- Pb in Im-3m: r2SCAN+D3(BJ) (remark: doubtful: the cell is unstable against strain in DFT) elastic modulus C11 32.25 GPa, elastic modulus C12 55.35 GPa, elastic modulus C44 19.55 GPa